* the reaction HCOOH* + O* → HCOO* + OH* on Mo(111): r2SCAN+rVV10//rev-vdW-DF2 (remark: not checked against measurements) reaction energy (each species adsorbed separately) -0.55 eV
* F/TiN(111) (1 ML, adsorbed at the next-layer N sites), reaction Mo(CO)6 → Mo(CO)5* + CO, in-plane cell area 0.93 nm²: r2SCAN+rVV10 (remark: not checked against measurements) reaction energy (from the separated reactants to the adsorbed products) 0.73 eV, reaction energy (from the separated reactants to the separated products) 0.91 eV, desorption energy of the gaseous product 0.18 eV
* reaction Cu(Cp)* → Cu(cyclo[CCHCHCHCH])* + H* on Al-terminated θ-CuAl2(001): optB88-vdW//rev-vdW-DF2 (remark: this method puts whole depositions too far uphill) reaction energy (each species adsorbed separately) 0.07 eV
* surface reaction OH(ads) → H(ads) + O(ads) on Ru(10-11): RPBE//rev-vdW-DF2 (remark: not checked against measurements) reaction energy (each species adsorbed separately) -0.60 eV
* the reaction Ti(C6H6)2* → Ti(cyclo[CCHCHCHCHCH])(C6H6)* + H* on Si-terminated C49-TiSi2(021) (axes a < c < b): RPBE//rev-vdW-DF2 (remark: this method puts whole depositions too far uphill) reaction energy (each species adsorbed separately) -0.73 eV
* H-transfer step from adsorbed CH3OH to the W(110) surface, CH3OH* → CH3O* + H*: optB88-vdW//rev-vdW-DF2 (remark: not checked against measurements) reaction energy (each species adsorbed separately) -1.46 eV
* reaction Rh(CH2CHCHCH2)(Cp)* + O* → Rh(CH2CHCCH2)(Cp)* + OH* on Rh(111): optB88-vdW//rev-vdW-DF2 (remark: this method puts whole depositions too far uphill) reaction energy (each species adsorbed separately) -0.33 eV
* OH-terminated amorphous SiO2 (4.1 OH/nm²), reaction O-H* + O-SiH2(NHtBu)* → (O)2SiH2* + tBuNH2 (later ligand exchange; following O-H* + SiH2(NHtBu)2 → O-SiH2(NHtBu)* + tBuNH2; the grafted Si is bonded to one O of the surface), in-plane supercell area 1.45 nm²: r2SCAN+rVV10 (remark: not checked against measurements; one patch of a glass that a learned potential made) reaction energy (to the separated products, at the best site found) 0.26 eV
* decomposition of CH2CH* into CH2C* and H* over the Mo/Si-terminated (110) facet of MoSi2 in its tetragonal phase: RPBE//rev-vdW-DF2 (remark: not checked against measurements) reaction energy (each species adsorbed separately) -0.19 eV
* the reaction AlH2Cl* → AlHCl* + H* on Al-terminated Al3Ti(110): rev-vdW-DF2 (remark: this method puts whole depositions too far uphill) reaction energy (each species adsorbed separately) 0.04 eV
* H-terminated Si(100)-(2×1), one H per surface dimer atom, reaction SiHCl3 → SiHCl2* + Cl* (opening one of the surface's Si-Si bonds), in-plane cell area 1.18 nm²: HSE06-D3(BJ)//r2SCAN+rVV10 (remark: not checked against measurements) reaction energy (from the separated reactants to the adsorbed products) -0.23 eV
* surface step Al(C2H5)3Cl* + CoCl* → Al(C2H5)2Cl* + Co(C2H5)Cl* on the Al/Co-terminated (110) face of CoAl: rev-vdW-DF2 (remark: this method puts whole depositions too far uphill; the program warned about an electronic state) reaction energy (each species adsorbed separately) -0.34 eV
* the reaction SiFI3* → SiFI2* + I* on Si-terminated IrSi(011) (axes b < a < c): rev-vdW-DF2 (remark: not checked against measurements) reaction energy (each species adsorbed separately) -1.90 eV
* a-HfO2 with a surface OH coverage of 6.7 per nm², reaction BuNH2 → C4H10N* + H* (by N-H scission; BuNH2 = butylamine), in-plane cell area 1.19 nm²: ωB97M-V//r2SCAN+rVV10 (remark: not checked against measurements; one patch of a glass that a learned potential made) reaction energy (from the separated reactants to the adsorbed products) -0.42 eV
* amorphous Al2O3 with 7.2 OH per nm², reaction [C11H19O2]* + MoO2Cl2 → Cl* + [C11H19O2]MoO2Cl* at a full inhibitor layer of 2,2,6,6-tetramethyl-3,5-heptanedione (enol) (bound by Hthd + OH* → C11H19O2* + H2O; 1.8 per nm²), less one molecule per cell,, 1.11 nm² cell: r2SCAN+rVV10 (remark: not checked against measurements; in the adsorbed product the ligand only bridges to the surface; one patch of a glass that a learned potential made; the slab has a lower form) reaction energy (from the separated reactants to the adsorbed products) -1.02 eV
* bare Co(0001) surface, reaction [C6H5N]H* + Hf(NMe2)4 → [C6H5N]Hf(NMe2)3* + HNMe2 (Hf(NMe2)4 = tetrakis(dimethylamido)hafnium) at a full inhibitor layer of aniline (bound by aniline → C6H6N* + ½ H2; 2.0 per nm²), in-plane cell area 1.47 nm²: rev-vdW-DF2//r2SCAN+rVV10 (remark: not checked against measurements) reaction energy (from the separated reactants to the adsorbed products) -0.63 eV
* bare AlN film surface, (10-10) orientation, reaction Hf(NMe2)4 → Hf(NMe2)3* + NMe2* (dissociative adsorption), in-plane supercell area 0.93 nm²: rev-vdW-DF2//r2SCAN+rVV10 (remark: not checked against measurements) reaction energy (from the separated reactants to the product) -4.79 eV, reaction energy (from the separated reactants to the product, at the best site found) -5.12 eV
* uncovered (10-10) surface of beta-phase Si3N4, etch step SOCl2(g) → Cl (on 1 Si) + SOCl (on 1 N), with the surface's N-Si parted (SOCl2 breaking its S-Cl bond), A_cell = 1.32 nm²: HSE06-D3(BJ)//r2SCAN+rVV10 (remark: not checked against measurements) reaction energy (from the separated reactants to the product) -4.28 eV
* adsorbed BO splitting into B* and O* on Si-terminated MnP-type RhSi(011) (cell axes ordered b < a < c): rev-vdW-DF2 (remark: not checked against measurements) reaction energy (each species adsorbed separately) 2.38 eV
* reaction SiClCH3* → SiCH3* + Cl* on Si-terminated ZrSi2(021) (axes c < a < b): RPBE//rev-vdW-DF2 (remark: not checked against measurements) reaction energy (each species adsorbed separately) -0.66 eV
* Si(CH3)2(OC(CH3)(CHC(CH3)(O)))* → acac* + Si(CH3)2* on Ni(111), acac: acetylacetonate: optB88-vdW//rev-vdW-DF2 (remark: not checked against measurements) reaction energy (each species adsorbed separately) 0.34 eV
* elementary step Ir(CH2CHCH2)(CO)2* + * → Ir(CO)2* + CH2CHCH2* on Ir(211): optB88-vdW//rev-vdW-DF2 (remark: this method puts whole depositions too far uphill) reaction energy (each species adsorbed separately) -0.71 eV
* H/Si(110) surface, H-covered everywhere but the reaction site, reaction Br* + H* → HBr(g) (recombinative desorption) at two bonded surface atoms (Ge-Br and Ge-H), in-plane supercell area 1.25 nm²: rev-vdW-DF2//r2SCAN+rVV10 (remark: not checked against measurements) reaction energy (to the separated products) 2.02 eV, reaction energy (to the adsorbed products, before desorption) 1.72 eV, desorption energy of the gaseous product 0.30 eV
* the reaction Al(C2H5)I2* → Al(C2H5)I* + I* on Al/Sc-terminated Al3Sc(111): r2SCAN+rVV10//rev-vdW-DF2 (remark: this method puts whole depositions too far uphill) reaction energy (each species adsorbed separately) -0.10 eV
* OH* → H* + O* on Si-terminated NbSi2(10-12): r2SCAN+rVV10//rev-vdW-DF2 (remark: not checked against measurements; the surface itself rearranges) reaction energy (each species adsorbed separately) -0.63 eV
* reaction Al(CH3CH(CH2)CH3)2(CH3O)* → Al(CH3CH(CH2)CH3)2* + CH3O* on Al-terminated Al3Ta(110): rev-vdW-DF2 (remark: this method puts whole depositions too far uphill; a bond is so stretched that an adsorbate may be little more than its pieces) reaction energy (each species adsorbed separately) 0.61 eV
* elementary step Mo(NH)Br4* + H* → Mo(NH)Br3* + HBr* on β-Mo2N(001) with mixed Mo/N termination: RPBE//rev-vdW-DF2 (remark: this method puts whole depositions too far uphill; the program warned about an electronic state) reaction energy (each species adsorbed separately) 1.29 eV
* formation of TiCpCl2* and AlCl4* from TiCpCl3* and AlCl3* on the Al-terminated γ-TiAl(110) slab: optB88-vdW//rev-vdW-DF2 (remark: this method puts whole depositions too far uphill) reaction energy (each species adsorbed separately) -0.48 eV